{"compound": "Cr₃N (112̄1) surface", "space_group": "P6₃22", "system": "ISPIN = 1", "method": "GGA-PBEsol", "γ_surf [J m-2]": 2.79}